Compound, Space group, Case, Theory, Remark, Result
As2 Cd1 Si1, "P-4m2, tetragonal", "Si-site B (BSi), 1 in 8", DFT-r2SCAN, -, a-axis lattice constant 3.893 Å; lattice constant c 6.175 Å; average distance from the dopant site to its 4 nearest neighbors 2.152 Å; per-atom volume change ΔV/V0 -2.639 %
Cu6 Pd1 Pt5, "P2/m, monoclinic", "(0 0 1) slab, 6.5 Å film", DFT-PBEsol, -, workfunction 5.45 eV
Hf3NbAl2, P-3m1, "(11-20) surface, 9.5 Å film", r²SCAN+D3(BJ), -, DOS within ~0.2 eV of EF 0.768 states/eV per atom
Pt1 S6 Sn1 Ti1, "Cm, monoclinic", "two-dimensional (2D) nanosheet, 2 layers", r²SCAN+SOC, -, direction-averaged hole mass mh (harmonic mean) 0.383 mₑ
Bi2 F2 O1 S1, "Pmc21, orthorhombic", "(1 1 0) slab, 3.4 Å film", HISS+SOC, -, electron affinity (EA) 4.21 eV
Hf3 S4 Se4 Zr1, "P2/m, monoclinic", "neutral native Zr interstitial (Zr_i), 24-atom cell, from the pure elements", r²SCAN+D3(BJ), doubtful, energy of formation -1.68 eV
Cs2CuBrCl6, I4/mmm, -, DFT (LDA), doubtful: it includes the strain energy of another functional's geometry, formation enthalpy -1.33 eV/atom
Ir3 Mn1, "Pm-3m, cubic", -, DFT-HSE06, -, net magnetization 0.72 Bohr magnetons per atom